First-principles data

C2H4 adsorbed on Ru(10-11); RPBE//rev-vdW-DF2 (remark: the same calculation in rev-vdW-DF2 missed its lab check); adsorption energy (negative if bound) -0.77 eV; formation energy (against CH4(g) and H2(g)) 1.65 eV
SiF adsorbed on Si-terminated C54-TiSi2(111) precovered with 8.8 Si per nm², 1.36 nm² cell; rev-vdW-DF2; shortest bond from adsorbate Si to surface Si 2.44 Å; shortest bond from adsorbate Si to surface Ti 2.89 Å; F-Si bond length within the adsorbate 1.62 Å
bare TiN(100), reaction IMe → C5H7N2* + H* (by C-H scission, on the surface's metal atoms; IMe = 1,3-dimethylimidazol-2-ylidene), 1.16 nm² cell, gas at 10 Pa; transition-state theory on optB88-vdW//r2SCAN+rVV10 (remark: r2SCAN+rVV10 missed its lab check on sticking probabilities; assumes that the H is carried off); log10 of the net rate per site in s⁻¹, ignoring competing reactions (150 °C) -3.2; log10 of the net rate per site in s⁻¹, ignoring competing reactions (250 °C) -0.4; log10 of the net rate per site in s⁻¹, ignoring competing reactions (350 °C) -0.1; log10 of the net rate per site in s⁻¹, ignoring competing reactions (450 °C) -0.2
bare Ir(111), Al atom (in AlCl2; bonded to 2 Cl, and to 3 Ir of the surface) of the adsorbed product of the step AlCl3 → AlCl2* + Cl*, coverage 0.98 per nm²; r2SCAN ΔSCF on r2SCAN+rVV10 geometries (remark: its lab check passed, but had no case like this; its calibration, in a metal, may not carry over; the product may have lower forms); core-level Al 2p3/2 binding energy (from the Fermi level, calibrated to one measured line) 73.07 eV
hafnium diphosphide in Pnma, r2SCAN structure, axes b < a < c; r2SCAN with spin–orbit coupling; ballistic conductance per area (across the (001) plane) 0.0769 ×10¹⁵ S/m²; ballistic conductance per area (across the (100) plane) 0.153 ×10¹⁵ S/m²; ballistic conductance per area (across the (010) plane) 0.119 ×10¹⁵ S/m²; ballistic conductance per area (across the (110) plane) 0.132 ×10¹⁵ S/m²; ballistic conductance per area (across the (101) plane) 0.136 ×10¹⁵ S/m²; ballistic conductance per area (across the (011) plane) 0.116 ×10¹⁵ S/m²
the second transition state in the aqueous cleavage of the Si-O bond of Si(OSiH3)F2-OSiH3 (a cluster model of SiO2) by HF, no further explicit waters, etchant at 1 mol/L, associative path; at this point: Si-O breaks; ωB97M-V/SMD//B3LYP-D4; Si-O Wiberg bond order (bond to the leaving group) 0.21; intrinsic atomic orbital charge on the central Si 2.08 e; intrinsic atomic orbital charge on the leaving O -0.84 e
Cl on O's site in amorphous In-Ga-Zn oxide (In:Ga:Zn = 1:3:2), at an O site originally bonded to Ga at 1.84 Å, Ga at 1.85 Å, Zn at 1.99 Å; HISS (remark: a learned potential made the glass; not checked against measurements; one site in one model; includes a lasting rearrangement of the glass); transition level below conduction band (+1/-1) 0.21 eV
pristine W(110), reaction Ta(NMe2)5 → Ta(NMe2)4* + NMe2* (Ta(NMe2)5 = pentakis(dimethylamido)tantalum) at a full inhibitor layer of acetylacetone (enol) (bound by Hacac → C5H7O2* + ½ H2; 2.7 per nm²), less one molecule per cell,, 1.48 nm² cell, gas at 10 Pa; transition-state theory on optB88-vdW//r2SCAN+rVV10 (remark: not checked against measurements; a product has no bond to the surface, and might desorb; the product can fall back, so it assumes a further step that takes 1 s; with estimated vibrations); log10 of the net rate per site in s⁻¹, ignoring competing reactions (150 °C) -9.1; log10 of the net rate per site in s⁻¹, ignoring competing reactions (250 °C) -8.7; log10 of the net rate per site in s⁻¹, ignoring competing reactions (350 °C) -9.7
an isolated pair of neutral Ar and Mn atoms, lowest electronic state found; scalar-relativistic r2SCAN; highest occupied orbital energy (1.8 Å apart) -3.85 eV; highest occupied orbital energy (2 Å apart) -3.76 eV; highest occupied orbital energy (2.2 Å apart) -3.72 eV; highest occupied orbital energy (2.4 Å apart) -3.81 eV; highest occupied orbital energy (2.6 Å apart) -3.95 eV; highest occupied orbital energy (2.8 Å apart) -4.09 eV
unsupported 5-cation-layer HfO2 (111) slab cleaved from the cubic Fm-3m phase, at +3% biaxial strain, bare, held to its symmetry; r2SCAN+rVV10 (remark: not checked against measurements; keeps its phase only while its symmetry is held); effective coordination number in cation layer 1 (counted from the surface, mean of both faces) 6.9; effective coordination number in cation layer 2 (counted from the surface, mean of both faces) 7.9; effective coordination number in cation layer 3 (counted from the surface, mean of both faces) 7.9
monoclinic P21/c ZrO2 co-doped with Al (9.38%) and V (9.38%) on the cation sublattice, stress-free, one quasi-random Zr26Al3V3O64 cell; DFT-LDA (remark: not checked against measurements); shortest edge of the pseudocubic cell 5.041 Å; middle edge of the pseudocubic cell 5.052 Å; longest edge of the pseudocubic cell 5.280 Å
the reaction SiBrN(CH3)2* → N(CH3)2* + SiBr* on Si-terminated Mo3Si(110); optB88-vdW//rev-vdW-DF2 (remark: not checked against measurements); reaction energy (each species adsorbed separately) 0.36 eV
1T-ZrS2 monolayer, free-standing, with adjacent upper-face and lower-face S vacancies at minimum separation and one Bi atom; r2SCAN+rVV10 (remark: this method missed its lab check; may not be converged; the empty opening is metastable); binding energy (at its deepest site, against the free atom, positive if bound) 3.35 eV; energy relative to the free atom (at the transition state for passing through) -1.35 eV; energy relative to bulk Bi (at its deepest site) -0.80 eV; energy relative to bulk Bi (at the transition state for passing through) 1.20 eV; energy relative to an adatom on the pristine sheet (at its deepest site) -2.90 eV; energy relative to an adatom on the pristine sheet (at the transition state for passing through) -0.90 eV
monolayer SnSe (SnS type), at +4% strain along the zigzag axis with the other axis held, relaxed from a polar start; HSE06 on r2SCAN+rVV10 geometries (remark: not checked against measurements); calculated band gap 1.75 eV
gas-phase ion-pair formation e⁻ + SiMe2 → SiMe⁺ + CH3⁻ + e⁻; r2SCAN-D4//ωB97X-D3(BJ) (remark: not checked against measurements); thermochemical threshold energy at 0 K 10.21 eV
molecular O2 trapped interstitially in an amorphous In/Ga/Zn oxide, In:Ga:Zn = 2:3:1, at a site beside a void where it rests at charge 0 as a triplet O2 molecule, with O bonded to no metal, and O bonded to no metal, Fermi level at the conduction band minimum, against O2 gas; r2SCAN meta-GGA (remark: a learned potential made the glass; not checked against measurements, and a related check on crystals missed; without dispersion; one site in one model); formation energy (charge 0) 0.81 eV; formation energy (charge -1) 0.47 eV; formation energy (charge -2) 0.02 eV